First-principles data

With GGA-PBEsol, we obtain for Ag₂Al₉FeTi₄ (Cmmm) (intermediate pair configuration) a density of states within about 0.4 eV of the Fermi level of 0.553 states/eV per atom, a spin polarisation near the Fermi level of -12.76 %, a net spin moment of the cell of 3.463 μB and a largest spin moment on one atom of 1.946 μB. With r²SCAN+rVV10, we obtain for Sc substituting for Ti (14-fold site) in Ti5Ni3 (P4/mmm) (1 in 20) a density of states within about 0.4 eV of the Fermi level of 0.991 states/eV per atom. With HSE06 hybrid DFT, we obtain for RuPt2Ni2Al5 (P4mm) a density of states within about 0.4 eV of the Fermi level of 0.266 states/eV per atom. With r²SCAN+rVV10, we obtain for Ru₆TaTi (Pmm2) a density of states within about 0.4 eV of the Fermi level of 0.999 states/eV per atom. With DFT-LDA, we obtain for a neutral vacancy on the Ga sublattice (V_Ga) in GaSb₂Ti₅ (I4/mcm) (supercell of 32 atoms) a density of states within about 0.4 eV of the Fermi level of 1.087 states/eV per atom. With r2SCAN meta-GGA, we obtain for ordered Si₀.₅Ge₀.₁₂₅Sn₀.₃₇₅ (P3m1) a density of states within about 0.4 eV of the Fermi level of 0.066 states/eV per atom. With HISS, we obtain for Ge incorporated on the Ga sublattice (Ge_Ga) (site 3 of 4) in CaGa₈Ni₄ (C2/m) (substitution level 1/16) a density of states within about 0.4 eV of the Fermi level of 0.241 states/eV per atom. Calculations on S substituting for Se (site 3 of 7) in TiMo3Se7Te (P1) (1 in 14) with HSE06+D3(BJ) yield a density of states within about 0.4 eV of the Fermi level of 0.178 states/eV per atom. Calculations on TaNb4CN4 (I4mm) with r2SCAN meta-GGA (remark: doubtful: the average over energy may be far from the value at the Fermi level itself, and can even change the other way) yield a density of states within about 0.4 eV of the Fermi level of 0.372 states/eV per atom. Calculations on a neutral vacancy on the Ir sublattice (V_Ir) (site 1 of 3) in Ir₄MnSi₃Y₂ (P4̄m2) (supercell of 30 atoms) with r2SCAN meta-GGA (remark: not the ground state) yield a density of states within about 0.4 eV of the Fermi level of 0.529 states/eV per atom, a spin polarisation near the Fermi level of -2.52 %, a net spin moment of the cell of 10.78 μB and a largest spin moment on one atom of 3.731 μB. Calculations on Ag₂BaGa₄Pd (R3̄m) with r2SCAN meta-GGA yield a density of states within about 0.4 eV of the Fermi level of 0.383 states/eV per atom. Calculations on Ga incorporated on the Si sublattice (Ga_Si) in Os₂Si₂Yb (I4/mmm) (substitution level 1/10) with r²SCAN+rVV10 yield a density of states within about 0.4 eV of the Fermi level of 0.449 states/eV per atom. Calculations on BaSnS3 (Pm-3m) with HSE06 hybrid DFT yield a density of states within about 0.4 eV of the Fermi level of 0.331 states/eV per atom. With HSE03, we obtain for In incorporated on the Sn sublattice (In_Sn) in HfS₈Sn₂Ta (C2/m) (substitution level 1/4) a density of states within about 0.4 eV of the Fermi level of 0.268 states/eV per atom. Calculations on Ga substituting for In in AuInSn (F-43m) (1 in 8) with GGA-PBEsol (remark: doubtful) yield a density of states within about 0.4 eV of the Fermi level of 0.325 states/eV per atom. With r²SCAN+SOC, we obtain for Ag incorporated on the Cu sublattice (Ag_Cu) (next to 4 Cu, 4 Mg and 4 Pd) in Cu₃Mg₂Pd₃ (Pmmm) (substitution level 1/12) a density of states within about 0.4 eV of the Fermi level of 0.234 states/eV per atom. Calculations on Ga incorporated on the Ti sublattice (Ga_Ti) in L12 Pd₃Ti (substitution level 1/8) with GGA-PBEsol (remark: doubtful) yield a density of states within about 0.4 eV of the Fermi level of 0.302 states/eV per atom. Calculations on Sn incorporated on the In sublattice (Sn_In) in CsCl-type InRh (Pm3̄m) (substitution level 1/16) with vdW-DF-cx yield a density of states within about 0.4 eV of the Fermi level of 0.546 states/eV per atom. With r²SCAN+SOC, we obtain for HfNb5Pd4Al6 (Amm2) a density of states within about 0.4 eV of the Fermi level of 0.536 states/eV per atom. Calculations on W incorporated on the Ti sublattice (W_Ti) (site 2 of 2) in CSnTi₃ (C2/m) (substitution level 1/18) with GAM yield a density of states within about 0.4 eV of the Fermi level of 0.903 states/eV per atom. Calculations on Si₃Ti₅ (I4/mcm) with r2SCAN meta-GGA yield a density of states within about 0.4 eV of the Fermi level of 0.998 states/eV per atom. With vdW-DF2, we obtain for As incorporated on the Si sublattice (As_Si) (10-fold site) in MoSi₂ (Pnma) (substitution level 1/16) a density of states within about 0.4 eV of the Fermi level of 0.158 states/eV per atom. With HISS, we obtain for a neutral vacancy on the Si sublattice (V_Si) in Ni₅Si₃ (P6₃/mcm) (supercell of 32 atoms) (remark: doubtful: the average over energy may be far from the value at the Fermi level itself, and can even change the other way) a density of states within about 0.4 eV of the Fermi level of 0.238 states/eV per atom. With HSE12s, we obtain for Pt incorporated on the Pd sublattice (Pt_Pd) in Pd₂Si₂Y (I4/mmm) (doped with 25% platinum) a density of states within about 0.4 eV of the Fermi level of 0.389 states/eV per atom. With r²SCAN+D3(BJ)-ATM, we obtain for P₂Pd₅Sr₂ (P4/mmm) a density of states within about 0.4 eV of the Fermi level of 0.339 states/eV per atom. With revTPSS, we obtain for CaMg4Ge3 (P4/mmm) a density of states within about 0.4 eV of the Fermi level of 0.210 states/eV per atom. Calculations on Cd incorporated on the vanadium sublattice (Cd_V) in tetragonal rutile O₂V (substitution level 1/8) with GGA-PBEsol yield a density of states within about 0.4 eV of the Fermi level of 0.449 states/eV per atom, a spin polarisation near the Fermi level of 62.71 %, a net spin moment of the cell of 4.997 μB and a largest spin moment on one atom of 0.970 μB. Calculations on TiNbAl2 (I-4m2) with HSE06 hybrid DFT yield a density of states within about 0.4 eV of the Fermi level of 0.476 states/eV per atom. With GGA-PBEsol, we obtain for a neutral vacancy on the Ba sublattice (V_Ba) (3-fold site) in AgBa₂Sr (R3m) (supercell of 28 atoms) a density of states within about 0.4 eV of the Fermi level of 1.200 states/eV per atom. Calculations on a neutral Sb-on-In antisite (Sb_In) (3-fold site) in AlInNSb (P3m1) (supercell of 32 atoms) with DFT-LDA yield a density of states within about 0.4 eV of the Fermi level of 0.199 states/eV per atom. With GGA-PBEsol, we obtain for Pt incorporated on the Ag sublattice (Pt_Ag) (site 1 of 2) in Ag₂AuSn (I4̄m2) (substitution level 1/16) a density of states within about 0.4 eV of the Fermi level of 0.237 states/eV per atom. Calculations on S incorporated on the Se sublattice (S_Se) (site 7 of 7) in Pt₃Se₇TeZr (P3m1) (substitution level 1/21) with r²SCAN+D3(BJ) (remark: doubtful: the average over energy may be far from the value at the Fermi level itself, and can even change the other way) yield a density of states within about 0.4 eV of the Fermi level of 0.210 states/eV per atom.